DFT results

1. L21 Co2ZrAl: r²SCAN maximum atomic magnetic moment μ_max 1.26 Bohr magnetons, magnetization 0.00 T, Fermi-level spin polarization magnitude 0.0 %, energy change from FM to the most stable non-FM ordering -52 meV per magnetic atom; vs expt.: saturation moment per atom 0.152 μB (L2_1)
2. tetragonal FrBaSb (P4/nmm): HSE theoretical band gap 1.41 eV
3. rhombohedral EuMg(CO3)2 (R-3c): r²SCAN enthalpy of formation -2.29 eV per atom
4. monoclinic dipotassium molybdate (C2/m): HSE theoretical band gap 5.87 eV
5. cubic K2LiAlF6: the RPA on formation and cohesion (on PBEsol's orbitals) E_f (RPA) -3.42 eV per atom, cohesive energy in the random-phase approximation 4.41 eV per atom
6. orthorhombic VNi2Si2 (Immm): r²SCAN enthalpy of formation -0.42 eV per atom
7. hexagonal Hf2NiP2 (P63/mmc): r²SCAN theoretical band gap 0.00 eV
8. monoclinic Bi2TeS2 (C2/m): HSE theoretical E_g (direct) 1.19 eV
9. monoclinic Mg5FeGe3 (C2/m): r²SCAN maximum atomic magnetic moment μ_max 3.21 Bohr magnetons, magnetization 0.00 T, Fermi-level spin polarization magnitude 0.0 %, energy change from FM to the most stable non-FM ordering -42 meV per magnetic atom
10. orthorhombic CoMn2Br6 (Pnnm): a study of an altermagnet's splitting in HSE06 (with r²SCAN+U's k-mesh correction) mean AM spin splitting at the HSE06 level 0.055 eV
11. cubic Rb2NaTlF6 (Fm-3m): r²SCAN theoretical band gap 4.41 eV
12. cubic AgSe2 (Pa-3): r²SCAN V/N 23.1 A^3/atom